Calculated properties

Zr3Sn2S3Se7 (P3m1); M06-HF; theoretical band gap: 5.16 eV
InNi2Sm2 (Cmmm); MACE-MPA-0 (machine-learned potential); E_form: -0.48 eV atom⁻¹